Compound  Space group  System  Functional  Remark  Calculated band gap [eV]  experiment
Cd4ZnSTeSe3  C2  +0.8% uniaxial strain along [010]  DFT-r2SCAN  -  1.03  -
CaWO4 (calcium tungstate)  P2/c, no. 13  -  WC  -  3.43  -
PbHfSe3  Amm2  -  SCAN0  -  1.62  -
Hf2CoGe  P21/m  -  HISS  -  0.00  -
HF3  P21/m, no. 11  -  DFT (LDA)  doubtful: it relaxed to a cell whose proportions differ from the given one's by over 8%  2.06  -
Na2CaSe2  P-3m1, no. 164  -  WC  -  2.28  -
Co9AgCu2  P-1  -1.5% biaxial strain in the (001) plane, other dimensions held  DFT-HSE06  -  0.00  -
In2K3Br5  I4/mmm, no. 139  -  DFT-HSE06  -  2.44  -
SiO2 (silica)  P6222, no. 180  +1.2% axial strain in the [0001] direction  GW (G₀W₀@PBE)  -  8.71  unstrained SiO2 (phase not stated): band gap = 9.0 eV (indirect)
Na2CsAs  R-3m, no. 166  -  DFT-r2SCAN  -  0.50  -
YCd2SrTe4  Imma, no. 74  Imma ordered phase, 62% dissimilar pairs  DFT-HSE06  -  0.00  -
delta-TiU2  -  -  OFR2  -  0.00  -